Simulation summary

1. TaWSe4, two-dimensional crystal: PBE DOS within ~0.2 eV of EF 0.544 states/eV per atom
2. bismuth iron oxide (R3m): RPBE magnetic moment 0.7 μB per atom; vs lab value: BiFeO3 (perovskite): saturation moment per atom 0.01 μB (in a saturating field, 5 K, weak ferromagnetism of canted antiferromagnet, epitaxial film, SQUID magnetometry)
3. Ta4CN3 (R-3m), under 7.5 GPa pressure: PBEsol DOS within ~0.2 eV of EF 0.355 states/eV per atom
4. LaRhGe3 (I4mm), +2% biaxial strain in the (001) plane: r2SCAN DOS within ~0.2 eV of EF 0.350 states/eV per atom, E_strain 8.407 meV per atom, half-trace of the in-plane stress tensor (compression negative) 3.331 GPa